Computed values

| Formula | Case | Method | c-axis longitudinal speed of sound under open-circuit conditions [km s⁻¹] |
|---|---|---|---|
| wurtzite Al0.83Sc0.17N doped with 2.08% In on the cation sites | zero stress, one Al39Sc8InN48 special quasirandom structure (SQS) | r²SCAN+rVV10 | 9.73 |
| wurtzite AlN with 4.17% B and 4.17% Gd on the cation sublattice | zero stress, one Al44B2Gd2N48 special quasirandom structure (SQS) | r²SCAN | 10.40 |